HSEsol gives a (110) film of Zr8Sn (approximately 14 Å thick, {100} in cubic notation) a mean density of states in a window of roughly ±0.2 eV centred on EF of 1.247 states/eV per atom.